First-principles data

SbAlNP (No. 156) by HSEsol → computed band gap 0.00 eV
BiRuO₃ (No. 161), (0001) in-plane biaxial strain of +1.5% by PBEsol → lattice constant a 5.820 Å, lattice constant c 12.22 Å, density 9.951 g/cm³, mean distance to the nearest neighbour 2.114 Å, shortest distance from Ru to its first shell of neighbours 2.046 Å, longest distance from Ru to its first shell of neighbours 2.068 Å
Mg₂CdGe₃O₆ (No. 8), pressurized to 9 GPa by PBE → computed band gap 0.79 eV
Co3Ni2Si10 (Immm), -1% biaxial strain in the (100) plane by PBE → longest distance from Si to its first shell of neighbours 2.699 Å, strain normal to the (100) plane 0.777 %